With one-shot HSE06 on r2SCAN+rVV10 orbitals and geometries, we obtain for a freestanding (112)-oriented tetragonal ZrO2 (P42/nmc) thin film with a thickness of 8 cation layers (indexed with a = 3.6 Å, b = 3.6 Å, c = 5.2 Å, clean slab biaxially strained by +3%) (remark: not checked against measurements; it may have no barrier to the lower form; only metastable; the k-mesh can miss a band edge) an E_vac − E_CBM(bulk) averaged over both faces of 1.23 eV.